(In, W) co-doped anatase TiO₂ (2 In_Ti + 1 W_Ti in 8 f.u.), lowest in energy of the arrangements tried, cell shape and volume relaxed, space group P1, parent anatase cell axes with a ≤ b / DFT (LDA) (remark: the same calculation in r2SCAN+rVV10 missed its lab check; the cell is polar, so this may be a frozen ferroelectric's response) / soft phonon frequency for polarization along a 130 cm^-1 / wavenumber of the soft transverse optical phonon polarised along b 42 cm^-1 / soft-mode wavenumber along c 390 cm^-1 / soft-mode fraction of the ionic dielectric tensor component ε_ion,aa 0.29 / soft-mode fraction of the ionic dielectric tensor component ε_ion,bb 0.32 / Δε_soft/ε_ion along c 0.12
rock-salt MgO supercell with 4 of its 16 Mg atoms replaced by Be, (001)-oriented film, +1% biaxial epitaxial strain, one SQS supercell, P1 symmetry, a_pc ≤ b_pc / r2SCAN+rVV10 (remark: this method missed its lab check; r2SCAN+rVV10 missed a lab check of how strain shifts anatase's soft mode) / soft phonon frequency for polarization along a 393 cm^-1 / wavenumber of the soft transverse optical phonon polarised along b 396 cm^-1 / soft-mode wavenumber along c 434 cm^-1 / soft-mode fraction of the ionic dielectric tensor component ε_ion,aa 0.13 / soft-mode fraction of the ionic dielectric tensor component ε_ion,bb 0.10 / Δε_soft/ε_ion along c 0.06